DFT results

Within DFT-PBEsol, HfFe4Zr (F-43m) (on the lattice of HfFe4Pd) is found to have an elastic modulus C44 of 94.53 GPa, a largest atomic spin magnetic moment of 1.546 μB, a ν_H of 0.322, a longitudinal sound speed in the polycrystalline material of 5.301 km/s, a v_t (polycrystal) of 2.718 km/s and an elastic-constant Debye temperature T_D of 387.1 K.
BiTl2FeO6 (R3) was studied in MACE-MPA-0 (machine-learned potential) (remark: not the ground state), where its elastic modulus C44 equals 31.37 GPa, its ν_H equals 0.370, its longitudinal sound speed in the polycrystalline material equals 4.162 km/s, its v_t (polycrystal) equals 1.889 km/s and its elastic-constant Debye temperature T_D equals 261.3 K.
TiAgZn2 (Fm-3m) was studied in PBEsol+SOC, where its elastic modulus C44 equals 82.55 GPa, its ν_H equals 0.325, its longitudinal sound speed in the polycrystalline material equals 4.854 km/s, its v_t (polycrystal) equals 2.471 km/s and its elastic-constant Debye temperature T_D equals 335.5 K.
SnGeTe4 (P-42c) was studied in MACE-MPA-0 (machine-learned potential), where its elastic modulus C44 equals 11.63 GPa, its ν_H equals 0.324, its longitudinal sound speed in the polycrystalline material equals 2.187 km/s, its v_t (polycrystal) equals 1.115 km/s and its elastic-constant Debye temperature T_D equals 111.6 K.
InYPd5AsP (P4mm) was studied in MACE-MPA-0 (machine-learned potential), where its elastic modulus C44 equals 25.89 GPa, its ν_H equals 0.383, its longitudinal sound speed in the polycrystalline material equals 4.002 km/s, its v_t (polycrystal) equals 1.742 km/s and its elastic-constant Debye temperature T_D equals 228.0 K.
Within PET-OMat-S (machine-learned potential), CaEu2Al6Ge6 (P-31m) is found to have an elastic modulus C44 of 32.70 GPa, a ν_H of 0.267, a longitudinal sound speed in the polycrystalline material of 4.494 km/s, a v_t (polycrystal) of 2.534 km/s and an elastic-constant Debye temperature T_D of 298.5 K.
Cd6S2SeTe3 (P3m1) was studied in SevenNet-l3i5 (machine-learned potential), where its elastic modulus C44 equals 11.35 GPa, its ν_H equals 0.356, its longitudinal sound speed in the polycrystalline material equals 3.266 km/s, its v_t (polycrystal) equals 1.542 km/s and its elastic-constant Debye temperature T_D equals 163.2 K.
Within MACE-MPA-0 (machine-learned potential), Zr6FeNi (I4/mmm) is found to have an elastic modulus C44 of 42.74 GPa, a ν_H of 0.358, a longitudinal sound speed in the polycrystalline material of 4.667 km/s, a v_t (polycrystal) of 2.192 km/s and an elastic-constant Debye temperature T_D of 272.3 K.
Cs2SCl4Br2 (I4/mmm) was studied in PET-OMat-S (machine-learned potential), where its elastic modulus C44 equals 8.80 GPa, its ν_H equals 0.252, its longitudinal sound speed in the polycrystalline material equals 2.472 km/s, its v_t (polycrystal) equals 1.423 km/s and its elastic-constant Debye temperature T_D equals 145.1 K.
Within PET-OMat-S (machine-learned potential), Li2MgSiTe4 (I-4) is found to have an elastic modulus C44 of 16.44 GPa, a ν_H of 0.304, a longitudinal sound speed in the polycrystalline material of 3.270 km/s, a v_t (polycrystal) of 1.734 km/s and an elastic-constant Debye temperature T_D of 183.1 K.
Ru6Ge2Si (P-62m) was studied in PET-OMat-S (machine-learned potential), where its elastic modulus C44 equals 97.75 GPa, its ν_H equals 0.365, its longitudinal sound speed in the polycrystalline material equals 5.614 km/s, its v_t (polycrystal) equals 2.584 km/s and its elastic-constant Debye temperature T_D equals 361.6 K.
Within PET-OMat-S (machine-learned potential), KPtH3 (P63/mmc) (on the lattice of KPdH3) is found to have an elastic modulus C44 of 3.05 GPa and a ν_H of 0.310.
Sc2FeZn4Ge2 (I4/mmm) was studied in MACE-MPA-0 (machine-learned potential), where its elastic modulus C44 equals 42.47 GPa, its ν_H equals 0.305, its longitudinal sound speed in the polycrystalline material equals 4.995 km/s, its v_t (polycrystal) equals 2.644 km/s and its elastic-constant Debye temperature T_D equals 339.5 K.
TiCu2Al (Fm-3m) was studied in DFT-r2SCAN, where its elastic modulus C44 equals 109.9 GPa, its ν_H equals 0.305, its longitudinal sound speed in the polycrystalline material equals 6.167 km/s, its v_t (polycrystal) equals 3.264 km/s and its elastic-constant Debye temperature T_D equals 457.6 K.
V2B (I4/mcm) was studied in PET-OMAD-S (machine-learned potential), where its elastic modulus C44 equals 185.8 GPa, its ν_H equals 0.213, its longitudinal sound speed in the polycrystalline material equals 8.395 km/s, its v_t (polycrystal) equals 5.066 km/s and its elastic-constant Debye temperature T_D equals 767.4 K.
Within HISS, Sr2RuZnO6 (I4/m) is found to have an elastic modulus C44 of 75.03 GPa, a largest atomic spin magnetic moment of 1.219 μB, a ν_H of 0.312, a longitudinal sound speed in the polycrystalline material of 6.391 km/s, a v_t (polycrystal) of 3.342 km/s and an elastic-constant Debye temperature T_D of 486.1 K.
Sn2TeS6 (P-31m) was studied in MACE-MPA-0+D3(BJ) (machine-learned potential), where its elastic modulus C44 equals 7.98 GPa and its ν_H equals 0.276.
Within MACE-MPA-0 (machine-learned potential), MgZrCoRh (P-42m) is found to have an elastic modulus C44 of 59.53 GPa, a ν_H of 0.314, a longitudinal sound speed in the polycrystalline material of 5.188 km/s, a v_t (polycrystal) of 2.703 km/s and an elastic-constant Debye temperature T_D of 358.7 K.
ZrV2CrC4 (R3m) was studied in MACE-MPA-0 (machine-learned potential), where its elastic modulus C44 equals 191.0 GPa, its ν_H equals 0.277, its longitudinal sound speed in the polycrystalline material equals 9.099 km/s, its v_t (polycrystal) equals 5.053 km/s and its elastic-constant Debye temperature T_D equals 785.7 K.
cubic perovskite AgTaO3 was studied in DFT-HSE06, where its elastic modulus C44 equals 72.93 GPa, its ν_H equals 0.299, its longitudinal sound speed in the polycrystalline material equals 6.398 km/s, its v_t (polycrystal) equals 3.425 km/s and its elastic-constant Debye temperature T_D equals 492.1 K.
Within vdW-DF2, CuAsN2 (I-42d) is found to have an elastic modulus C44 of 72.30 GPa, a ν_H of 0.288, a longitudinal sound speed in the polycrystalline material of 5.810 km/s, a v_t (polycrystal) of 3.170 km/s and an elastic-constant Debye temperature T_D of 452.4 K.
Within PET-OMAD-S (machine-learned potential), Ba5Ga5Si (P-6m2) is found to have an elastic modulus C44 of 15.60 GPa, a ν_H of 0.244, a longitudinal sound speed in the polycrystalline material of 3.188 km/s, a v_t (polycrystal) of 1.855 km/s and an elastic-constant Debye temperature T_D of 200.2 K.
Within GFN1-xTB (tight binding), Be4ZnTe5 (I-4m2) is found to have an elastic modulus C44 of 60.02 GPa, a ν_H of 0.246, a longitudinal sound speed in the polycrystalline material of 5.184 km/s, a v_t (polycrystal) of 3.008 km/s and an elastic-constant Debye temperature T_D of 350.3 K.
Within MACE-MPA-0 (machine-learned potential), RbSrSb (P63/mmc) is found to have an elastic modulus C44 of 20.38 GPa, a ν_H of 0.243, a longitudinal sound speed in the polycrystalline material of 3.283 km/s, a v_t (polycrystal) of 1.914 km/s and an elastic-constant Debye temperature T_D of 189.8 K.
Within PET-OMAD-S+D3(BJ) (machine-learned potential), ScSiSe3 (P-31m) is found to have an elastic modulus C44 of 17.13 GPa and a ν_H of 0.230.
Within MACE-MPA-0 (machine-learned potential), Ca2SnTe3 (P-3m1) is found to have an elastic modulus C44 of 31.39 GPa, a ν_H of 0.238, a longitudinal sound speed in the polycrystalline material of 3.739 km/s, a v_t (polycrystal) of 2.193 km/s and an elastic-constant Debye temperature T_D of 225.4 K.
Within SevenNet-0 (machine-learned potential), HgBe4S5 (I-4) is found to have an elastic modulus C44 of 46.52 GPa, a ν_H of 0.279, a longitudinal sound speed in the polycrystalline material of 5.549 km/s, a v_t (polycrystal) of 3.073 km/s and an elastic-constant Debye temperature T_D of 401.5 K.
ErAlSi2 (P-3m1) was studied in PET-OMat-S (machine-learned potential), where its elastic modulus C44 equals 51.80 GPa, its ν_H equals 0.293, its longitudinal sound speed in the polycrystalline material equals 4.979 km/s, its v_t (polycrystal) equals 2.693 km/s and its elastic-constant Debye temperature T_D equals 333.3 K.
Fe3Co3Ni2 (P4mm) was studied in MACE-MPA-0 (machine-learned potential), where its elastic modulus C44 equals 133.7 GPa and its ν_H equals 0.330.
MnRh2Al4 (R-3m) was studied in PET-OMat-S (machine-learned potential), where its elastic modulus C44 equals 53.81 GPa, its ν_H equals 0.296, its longitudinal sound speed in the polycrystalline material equals 6.244 km/s, its v_t (polycrystal) equals 3.361 km/s and its elastic-constant Debye temperature T_D equals 454.0 K.
Within EAM (force field), Ta6Pt7 (R-3m) is found to have an elastic modulus C44 of 35.85 GPa and a ν_H of 0.389.
Ag2LiSbSe4 (I-42m) was studied in PET-OMAD-S+D3(BJ) (machine-learned potential), where its elastic modulus C44 equals 17.62 GPa, its ν_H equals 0.376, its longitudinal sound speed in the polycrystalline material equals 3.202 km/s, its v_t (polycrystal) equals 1.428 km/s and its elastic-constant Debye temperature T_D equals 163.9 K.